First-principles data

Formula & Symmetry & Method & Result \\
\hline
tetragonal BiCoO3 & - & r2SCAN+U shifted to the HSE06 gap & absorption threshold for vertical transitions at α = 1 μm⁻¹ 3.28 eV; calculated offset of the absorption onset above the band gap 0.41 eV; absorption threshold for vertical transitions at α = 10 μm⁻¹ 3.42 eV; α at 589 nm (direct transitions only) 0.00 per μm; η_max of an ideal 0.5 μm thick solar cell (direct transitions only) 2.1 % \\
KRaUO4 & I4mm & r2SCAN+U shifted to the HSE06 gap & absorption threshold for vertical transitions at α = 1 μm⁻¹ 5.30 eV; calculated offset of the absorption onset above the band gap 1.61 eV; absorption threshold for vertical transitions at α = 10 μm⁻¹ 5.60 eV; α at 589 nm (direct transitions only) 0.00 per μm; η_max of an ideal 0.5 μm thick solar cell (direct transitions only) 0.0 % \\
C12H12BBrCdN8 & P4/n & r2SCAN+rVV10 shifted to the HSE06 gap & absorption threshold for vertical transitions at α = 1 μm⁻¹ 5.61 eV; calculated offset of the absorption onset above the band gap 0.02 eV; absorption threshold for vertical transitions at α = 10 μm⁻¹ 5.71 eV; α at 589 nm (direct transitions only) 0.00 per μm; η_max of an ideal 0.5 μm thick solar cell (direct transitions only) 0.0 % \\
BaBe2CdH8 & P-3m1 & r2SCAN shifted to the HSE06 gap & absorption threshold for vertical transitions at α = 1 μm⁻¹ 4.75 eV; calculated offset of the absorption onset above the band gap 0.17 eV; absorption threshold for vertical transitions at α = 10 μm⁻¹ 5.26 eV; α at 589 nm (direct transitions only) 0.00 per μm; η_max of an ideal 0.5 μm thick solar cell (direct transitions only) 0.0 % \\
α-VO(SO4) & P4/n & r2SCAN+U+rVV10 shifted to the HSE06 gap & absorption threshold for vertical transitions at α = 1 μm⁻¹ 3.73 eV; calculated offset of the absorption onset above the band gap 0.35 eV; absorption threshold for vertical transitions at α = 10 μm⁻¹ 5.82 eV; α at 589 nm (direct transitions only) 0.00 per μm; η_max of an ideal 0.5 μm thick solar cell (direct transitions only) 0.4 % \\
Ba2(C2HO4)2(C2O4)·2H2O & P21/c & r2SCAN+rVV10 shifted to the HSE06 gap & absorption threshold for vertical transitions at α = 1 μm⁻¹ 5.63 eV; calculated offset of the absorption onset above the band gap 1.06 eV; absorption threshold for vertical transitions at α = 10 μm⁻¹ 6.27 eV; α at 589 nm (direct transitions only) 0.00 per μm; η_max of an ideal 0.5 μm thick solar cell (direct transitions only) 0.0 % \\
K3In(AsO4)2 & C2/m & r2SCAN shifted to the HSE06 gap & absorption threshold for vertical transitions at α = 1 μm⁻¹ 5.23 eV; calculated offset of the absorption onset above the band gap 0.60 eV; absorption threshold for vertical transitions at α = 10 μm⁻¹ 5.97 eV; α at 589 nm (direct transitions only) 0.00 per μm; η_max of an ideal 0.5 μm thick solar cell (direct transitions only) 0.0 % \\
LiNbO3-type ZnGeO3 & R3c & r2SCAN shifted to the HSE06 gap & absorption threshold for vertical transitions at α = 1 μm⁻¹ 4.32 eV; calculated offset of the absorption onset above the band gap 0.64 eV; absorption threshold for vertical transitions at α = 10 μm⁻¹ 5.03 eV; α at 589 nm (direct transitions only) 0.00 per μm; η_max of an ideal 0.5 μm thick solar cell (direct transitions only) 0.1 % \\
Sc(ClO4)2(OH)·H2O & P21/c & r2SCAN+rVV10 shifted to the HSE06 gap & absorption threshold for vertical transitions at α = 1 μm⁻¹ 6.57 eV; calculated offset of the absorption onset above the band gap 0.01 eV; absorption threshold for vertical transitions at α = 10 μm⁻¹ 6.80 eV; α at 589 nm (direct transitions only) 0.00 per μm; η_max of an ideal 0.5 μm thick solar cell (direct transitions only) 0.0 % \\
LiCuF3 & Cc & r2SCAN shifted to the HSE06 gap & absorption threshold for vertical transitions at α = 1 μm⁻¹ 4.72 eV; calculated offset of the absorption onset above the band gap 0.03 eV; absorption threshold for vertical transitions at α = 10 μm⁻¹ 4.72 eV; α at 589 nm (direct transitions only) 0.00 per μm; η_max of an ideal 0.5 μm thick solar cell (direct transitions only) 0.0 % \\
TlCaPS4 & P21/m & r2SCAN+rVV10 shifted to the HSE06 gap & absorption threshold for vertical transitions at α = 1 μm⁻¹ 3.60 eV; absorption threshold for vertical transitions at α = 10 μm⁻¹ 4.22 eV; α at 589 nm (direct transitions only) 0.00 per μm \\
Cs2UO2Cl4 & C2/m & r2SCAN shifted to the HSE06 gap+SOC & absorption threshold for vertical transitions at α = 1 μm⁻¹ 4.11 eV; calculated offset of the absorption onset above the band gap 0.19 eV; absorption threshold for vertical transitions at α = 10 μm⁻¹ 4.37 eV; α at 589 nm (direct transitions only) 0.00 per μm; η_max of an ideal 0.5 μm thick solar cell (direct transitions only) 0.0 % \\